Computed values

Q: What does r2SCAN give for the (H_i–C_Al) defect complex in sapphire (aluminum oxide) (in its lowest form at each charge) (remark: depends on the cell's size; not checked against measurements)?
A: The relaxation volume of the defect with charge +2, electron chemical potential at the VBM is 7.3 Å^3, the relaxation volume (charge state +2, electron reservoir at the CBM) is 23.2 Å^3, the linear strain dependence of the formation energy under in-plane biaxial tension on (001), defect charge +2, Fermi level pinned at the valence band edge is 165 meV/%, the strain derivative of the defect formation energy for uniaxial stress along [100] (tensile strain positive), charge state +2, E_F at the VBM, minimum over defect orientations is 39 meV/% and the strain coefficient of the formation energy (tension positive) for uniaxial loading along [100] with free lateral relaxation, most positive over orientations, charge +2, Fermi level at E_V is 74 meV/%.

Task: estimate the optB88-vdW//rev-vdW-DF2 result for *Ir(CH2CHCH2)3 → *Ir(CH2CHCH2)2(CH2CHCH) + *H on CO*-precovered Ir(211), 7.7 CO* nm⁻² (1.82 nm² cell) (remark: the same calculation in rev-vdW-DF2 missed its lab check on clean surfaces' barriers).
Answer: activation energy from the adsorbed reactant 0.86 eV and TS energy shift, covered minus clean surface, gas-referenced 3.41 eV

Task: estimate the HSE06 on r²SCAN+rVV10 geometries result for wurtzite AlN with 8.33% Be and 8.33% Zr on the cation sublattice (stress-free, one quasi-random Al40Be4Zr4N48 cell) (remark: this method missed its lab check).
Answer: calculated electronic band gap (counting any defect levels) 3.83 eV

Q: What does PBEsol ΔSCF on r²SCAN+rVV10 geometries give for a C atom (bonded to 2 H and 2 C; one of 2 alike) of intact adsorbed Ru(EtCp)2 on pristine monoclinic HfO2(001) (coverage 0.95 per nm²) (remark: its lab check passed, but had no case like this; the surface is metastable, as it has a lower form; partly dissociated, with a bond stretched by over 18%; a bond of the surface opens)?
A: The E_B(C 1s) (adsorbate-free surface E_vac = 0, calibrated to one experimental line) is 290.38 eV.

Q: What does RPBE//rev-vdW-DF2 give for the reaction SiHCH3* → CH3* + SiH* on Si/Ti-terminated Ti5Si3(0001) (remark: the program warned about an electronic state; the barrier may be too low, as DFT didn't follow the whole path)?
A: The activation energy from the adsorbed reactant is 1.08 eV.

Task: estimate the PBEsol result for the band of the antisymmetric W-C stretch of C bonded to O and W (one mode per cell) at the reacting site after the step W(CO)6 → W(CO)5* + CO* on clean Ru(0001) (1.0 nm² cell) (remark: the product may have lower forms).
Answer: average length of the bonds undergoing the stretching vibration 2.024 Å

Task: estimate the DD-RSH-CAM result for the point defect Sb_Se in ordered Mg0.125Zn0.875Se (F-43m) (an ordered alloy, on the 16e site with 4 Zn neighbours at a mean 2.47 Å) (remark: this method missed its lab check on levels).
Answer: FWHM at room temperature of the luminescence from electron capture by a centre of charge 0 0.37 eV

Q: What does DD-r²SCAN give for the (Ge_Si–C_Si) defect complex in α-quartz silica (P3221) (in its lowest form at each charge) (remark: not checked against measurements)?
A: The relaxation volume in charge state 0 is -28.8 Å^3, the rate of change of formation energy with (001) in-plane biaxial tensile strain at charge 0 is 113 meV/%, the minimum ∂E_form/∂ε over orientations, uniaxial tension along [100] with lateral relaxation, charge state 0 is 11 meV/% and the strain derivative of the defect formation energy for uniaxial stress along [100] (tensile strain positive), charge state 0, maximum over defect orientations is 74 meV/%.

Task: estimate the HSE06 result for O on S's site next to Ti on Mo's site in 2H-MoS2 (P63/mmc) (2H polytype, at the measured lattice, charge 0, Cs symmetry, local vibrational mode: the 3rd highest of 4) (remark: may lie within the host's longitudinal optical band).
Answer: harmonic vibrational wavenumber 490 cm⁻¹

Task: estimate the optB88-vdW//rev-vdW-DF2 result for the reaction Al(CH3)3* → Al(CH3)2* + CH3* on Al/Ir-terminated IrAl(110) precovered with 7.8 Cl per nm² (1.02 nm² cell) (remark: the same calculation in rev-vdW-DF2 missed its lab check on clean surfaces' barriers; the layer rearranges into a higher form than its reference, and a lower one may exist; the clean surface was searched harder than the layer; only an estimate, as no saddle converged; it binds differently on the clean surface; the clean surface's value is doubtful).
Answer: TS energy shift, covered minus clean surface, gas-referenced 1.10 eV

Task: estimate the harmonic transition-state theory on rev-vdW-DF2 result for decomposition of Al(CH3)2Br* to Al(CH3)Br* + CH3* on D0₂₃-structured (I4/mmm) ZrAl3(110) with Al termination (remark: this method missed its lab check on barriers; no saddle, as the path falls straight to the products).
Answer: lg(k_fwd/s⁻¹) at 200 °C 13.0, lg(k_fwd/s⁻¹) at 300 °C 13.1, lg(k_fwd/s⁻¹) at 400 °C 13.1, log10 of the backward rate constant in site⁻¹ s⁻¹ at 300 °C and unit coverages 11.6 and log10 of the reaction probability per gas-surface collision at 300 °C 0.0

Q: What does DD-PBE0 on HSE06 geometries give for the point defect Tc_Zr in monoclinic zirconium dioxide (charge -3, spin 1, about C1 symmetry, nucleus: O with 2 Zr at 2.02 to 2.04 Å and 1 Tc at 2.03 Å, 2.03 Å from the atom with the most spin) (remark: this charge is never the stable one; the ground state is unsure)?
A: The isotropic ¹⁷O hyperfine constant A_iso is -0.62 MHz, the ¹⁷O anisotropic hfi parameter (A∥ − a)/2 is -3.83 MHz, the quadrupolar coupling constant χ of oxygen-17 is -1.66 MHz and the ∫(ρ↑ − ρ↓) dV over the atom's Voronoi cell is 0.050 electrons.